Crystal & Space group & Method & Remark & Result \\
\hline
Al$_5$Fe$_2$Ti & I4/mmm, tetragonal & MACE-MPA-0 (machine-learned potential) & doubtful: it relaxed to a cell whose proportions differ from the given one's by over 8% & shear modulus (VRH average) 82.84 GPa; Young's modulus E in the Hill approximation 205.2 GPa; elastic stiffness c11 242.3 GPa; elastic stiffness c12 57.98 GPa; elastic stiffness c13 99.75 GPa; elastic stiffness c33 178.6 GPa \\
Na$_2$O$_6$TeTi & R-3, rhombohedral & MACE-MPA-0 (machine-learned potential) & - & shear modulus (VRH average) 38.22 GPa; Young's modulus E in the Hill approximation 105.0 GPa; elastic stiffness c11 265.9 GPa; elastic stiffness c12 83.39 GPa; elastic stiffness c13 74.55 GPa; elastic stiffness c33 245.7 GPa \\
Au$_2$Cu$_8$Si & C2/m, monoclinic & SevenNet-l3i5 (machine-learned potential) & - & shear modulus (VRH average) 24.53 GPa; Young's modulus E in the Hill approximation 69.55 GPa; ν (Hill average) 0.418; polycrystalline longitudinal sound velocity 4.021 km/s; polycrystalline transverse sound velocity 1.511 km/s; θ$_D$ from the mean sound velocity 216.7 K \\
CoGaMnTa & F-43m, cubic & MACE-MPA-0 (machine-learned potential) & - & shear modulus (VRH average) 88.62 GPa; Young's modulus E in the Hill approximation 232.4 GPa; elastic stiffness c11 270.6 GPa; elastic stiffness c12 172.6 GPa; elastic stiffness c44 131.8 GPa; ν (Hill average) 0.311 \\
tetragonal Zr$_4$CoAg intermetallic & P4/mcc, #124 & MACE-MPA-0 (machine-learned potential) & - & shear modulus (VRH average) 24.37 GPa; Young's modulus E in the Hill approximation 67.73 GPa; elastic stiffness c11 136.0 GPa; elastic stiffness c12 99.29 GPa; elastic stiffness c13 73.03 GPa; elastic stiffness c33 155.8 GPa \\
GaO$_3$V & P6$_3$/mmc, hexagonal & SevenNet-0 (machine-learned potential) & doubtful: the cell is unstable against strain in DFT & shear modulus (VRH average) 42.26 GPa; Young's modulus E in the Hill approximation 117.4 GPa; elastic stiffness c11 225.6 GPa; elastic stiffness c12 177.7 GPa; elastic stiffness c13 122.6 GPa; elastic stiffness c33 283.5 GPa \\
BaIrO$_6$Pt & P312, trigonal & DFT (PBEsol) & doubtful & shear modulus (VRH average) 31.81 GPa; Young's modulus E in the Hill approximation 85.67 GPa; elastic stiffness c11 188.9 GPa; elastic stiffness c12 119.0 GPa; elastic stiffness c13 58.71 GPa; elastic stiffness c33 89.13 GPa \\
Cs$_3$In$_2$KO$_8$Sc$_2$ & C2/m, monoclinic & SevenNet-l3i5 (machine-learned potential) & - & shear modulus (VRH average) 41.80 GPa; Young's modulus E in the Hill approximation 107.6 GPa; ω$_{max}$(Γ) of the simulation cell 486.1 cm⁻¹; mixing energy relative to K$_2$ScInO$_4$ and Cs$_2$ScInO$_4$ in the P2/m structure 14.78 meV/atom; ν (Hill average) 0.287; polycrystalline longitudinal sound velocity 5.017 km/s \\
As$_3$Ga$_4$InSb$_2$ & R3m, rhombohedral & PET-OMAD-S (machine-learned potential) & - & shear modulus (VRH average) 29.07 GPa; Young's modulus E in the Hill approximation 73.91 GPa; elastic stiffness c11 96.79 GPa; elastic stiffness c12 33.74 GPa; elastic stiffness c13 28.70 GPa; elastic stiffness c33 109.0 GPa \\
Cu3AgIn4Te8 & Cm & SevenNet-0 (machine-learned potential) & - & shear modulus (VRH average) 9.83 GPa; Young's modulus E in the Hill approximation 27.21 GPa; ω$_{max}$(Γ) of the simulation cell 171.7 cm⁻¹; mixing energy relative to AgInTe$_2$ and CuInTe$_2$ in the Pmn21 structure -0.697 meV/atom; ν (Hill average) 0.384; polycrystalline longitudinal sound velocity 3.019 km/s \\
La$_2$Ni$_2$Zn & C2/m, monoclinic & MACE-MPA-0 (machine-learned potential) & - & shear modulus (VRH average) 16.69 GPa; Young's modulus E in the Hill approximation 46.09 GPa; ν (Hill average) 0.381; polycrystalline longitudinal sound velocity 3.420 km/s; polycrystalline transverse sound velocity 1.502 km/s; θ$_D$ from the mean sound velocity 183.9 K \\
AgGa$_2$Sc$_2$ & P4/mbm, tetragonal & MACE-MPA-0 (machine-learned potential) & - & shear modulus (VRH average) 47.00 GPa; Young's modulus E in the Hill approximation 117.1 GPa; elastic stiffness c11 137.4 GPa; elastic stiffness c12 40.94 GPa; elastic stiffness c13 58.12 GPa; elastic stiffness c33 103.0 GPa \\